{"compound": "MoReS2Te2", "space_group": "Imm2", "method": "DFT-PBE", "density of states N(E) averaged over approximately EF ± 0.4 eV [states/eV per atom]": 0.414}
{"compound": "Pd3PtGe2Si2", "space_group": "Pm, #6", "method": "DFT-PBEsol", "density of states N(E) averaged over approximately EF ± 0.4 eV [states/eV per atom]": 0.262, "enthalpy of mixing ΔH_mix from the Pmc21 end members Pt2GeSi and Pd2GeSi [meV per atom]": -11.58}